First-principles data

rev-vdW-DF2 run on reaction CH3(a) → CH2(a) + H(a) on δ-Ni2Si(100), Ni termination, b < a < c axis convention (remark: this method missed its lab check; the saddle has no imaginary mode on a rigid slab) finished: intrinsic activation energy of the surface step, from the adsorbed reactant = 0.73 eV
optB88-vdW//rev-vdW-DF2 run on reaction Rh(Me-amd)(CO)2* → Rh(CO)2* + Me-amd* on Al/Rh-terminated RhAl(110), Me-amd: N,N'-dimethylacetamidinate (remark: the same calculation in rev-vdW-DF2 missed its lab check) finished: intrinsic activation energy of the surface step, from the adsorbed reactant = 0.04 eV, apparent activation energy relative to the gas-phase reactant = -3.01 eV
rev-vdW-DF2 run on reaction Mo(cyclo[CCHCHCHCHCH])(C6H6)* → Mo(C6H6)* + cyclo[CCHCHCHCHCH]* on Si-terminated hexagonal MoSi2(10-11) (remark: this method missed its lab check) finished: intrinsic activation energy of the surface step, from the adsorbed reactant = 0.06 eV
r2SCAN+rVV10//rev-vdW-DF2 run on elementary step CH3CH2CH3* → CH3CH2CH2* + H* on the Si-terminated (011) surface of MnP-type RhSi (axes b < a < c) (remark: the same calculation in rev-vdW-DF2 missed its lab check) finished: intrinsic activation energy of the surface step, from the adsorbed reactant = 1.13 eV, apparent activation energy relative to the gas-phase reactant = 0.72 eV
rev-vdW-DF2 run on elementary step *Al(CH3CH(CH2)CH3)Br → *Al(CH3CH(CH2)CH3) + *Br on the Al termination of γ-TiAl(110) (remark: this method missed its lab check) finished: intrinsic activation energy of the surface step, from the adsorbed reactant = 0.10 eV
r2SCAN+rVV10//rev-vdW-DF2 run on bond scission of adsorbed CH3CH2CH2 that gives CH3CH2CH* and H* on rhodium (211) (remark: the same calculation in rev-vdW-DF2 missed its lab check; the slab's lower magnetic state isn't used) finished: intrinsic activation energy of the surface step, from the adsorbed reactant = 0.32 eV
r2SCAN+rVV10//rev-vdW-DF2 run on the reaction HN(CH3)2* → CH3NHCH2* + H* on Al/Co-terminated CoAl(110) (remark: the same calculation in rev-vdW-DF2 missed its lab check; the slab's lower magnetic state isn't used) finished: intrinsic activation energy of the surface step, from the adsorbed reactant = 0.61 eV, apparent activation energy relative to the gas-phase reactant = -0.68 eV
r2SCAN+rVV10//rev-vdW-DF2 run on bond scission of adsorbed CH3CHCH that gives CH2CHCH* and H* on copper (111) (remark: the same calculation in rev-vdW-DF2 missed its lab check) finished: intrinsic activation energy of the surface step, from the adsorbed reactant = 1.10 eV
rev-vdW-DF2 run on reaction Al(acac)(CH3)2* → Al(CH3)2* + acac* on Mo(321), acac: acetylacetonate (remark: this method missed its lab check; the barrier may be far too high, as the path may not begin at the reactant's lowest pose) finished: intrinsic activation energy of the surface step, from the adsorbed reactant = 0.91 eV, apparent activation energy relative to the gas-phase reactant = -2.68 eV
rev-vdW-DF2 run on splitting of chemisorbed AlH2I into adsorbed AlH2 and an iodine adatom on Al-terminated Al3Ti(110) (remark: this method missed its lab check) finished: intrinsic activation energy of the surface step, from the adsorbed reactant = 0.20 eV, apparent activation energy relative to the gas-phase reactant = -1.86 eV
rev-vdW-DF2 run on the reaction HCO* → CO* + H* on Si-terminated tetragonal WSi2(112) (remark: this method missed its lab check) finished: intrinsic activation energy of the surface step, from the adsorbed reactant = 1.20 eV
optB88-vdW//rev-vdW-DF2 run on reaction Ru(CH2CHCHCH2)(PhEt)* → Ru(CH2CHCHCH)(PhEt)* + H* on Ru(0001) precovered with 7.5 NH per nm², 1.59 nm² cell, PhEt: ethylbenzene (remark: the same calculation in rev-vdW-DF2 missed its lab check on clean surfaces' barriers) finished: intrinsic activation energy of the surface step, from the adsorbed reactant = 0.71 eV, apparent activation energy relative to the gas-phase reactant = -0.33 eV, TS energy shift, covered minus clean surface, gas-referenced = 2.27 eV
rev-vdW-DF2 run on the reaction TiCl* → Ti* + Cl* on Si-terminated TiSi(210) (axes b < c < a) (remark: this method missed its lab check; the saddle has no imaginary mode on a rigid slab; the top lies below the separated reactants or products) finished: intrinsic activation energy of the surface step, from the adsorbed reactant = 0.94 eV
rev-vdW-DF2 run on BH2OC(CF3)(CHC(CF3)(O))(ads) → BHOC(CF3)(CHC(CF3)(O))(ads) + H(ads) on Ir(111) (remark: this method missed its lab check; a bond is so stretched that an adsorbate may be little more than its pieces; the saddle has no imaginary mode on a rigid slab; the barrier may be too low, as DFT didn't follow the whole path; the barrier may be far too high, as the path may not begin at the reactant's lowest pose) finished: intrinsic activation energy of the surface step, from the adsorbed reactant = 0.33 eV
r2SCAN+rVV10//rev-vdW-DF2 run on decomposition of the BO adsorbate to B and O adatoms on aluminum-terminated RuAl(100) (remark: the same calculation in rev-vdW-DF2 missed its lab check) finished: intrinsic activation energy of the surface step, from the adsorbed reactant = 2.17 eV
optB88-vdW//rev-vdW-DF2 run on the reaction SiH2Cl* → SiHCl* + H* on Ni(111) (remark: the same calculation in rev-vdW-DF2 missed its lab check) finished: intrinsic activation energy of the surface step, from the adsorbed reactant = 0.11 eV
r2SCAN+rVV10//rev-vdW-DF2 run on surface reaction CH2CHCH2_ads → CH2CH_ads + CH2_ads on NiSi2(111), Si termination (remark: the same calculation in rev-vdW-DF2 missed its lab check) finished: intrinsic activation energy of the surface step, from the adsorbed reactant = 1.83 eV
optB88-vdW//rev-vdW-DF2 run on the reaction CH3C(C)(CH2)NH2* → CH3C(C)CH2* + NH2* on Mo/N-terminated β-Mo2N(001) (remark: the same calculation in rev-vdW-DF2 missed its lab check) finished: intrinsic activation energy of the surface step, from the adsorbed reactant = 0.95 eV
rev-vdW-DF2 run on reaction Ta((CH3)3CNH)(NH)* → Ta((CH3)3CN)(NH)* + H* on N-terminated ε-TaN(10-11) (remark: this method missed its lab check) finished: intrinsic activation energy of the surface step, from the adsorbed reactant = 0.77 eV
optB88-vdW//rev-vdW-DF2 run on surface reaction Al(C2H5)2(CH3O)_ads → Al(C2H5)2_ads + CH3O_ads on Al3Ta(110), Al termination (remark: the same calculation in rev-vdW-DF2 missed its lab check; the top lies below the separated reactants or products) finished: intrinsic activation energy of the surface step, from the adsorbed reactant = 0.45 eV, apparent activation energy relative to the gas-phase reactant = -1.71 eV